Computed values

| Formula | Symmetry | Theory | Average distance from the B site to its 3 nearest neighbors [Å] |
|---|---|---|---|
| B2PSb | #12 | DFT (PBEsol) | 2.172 |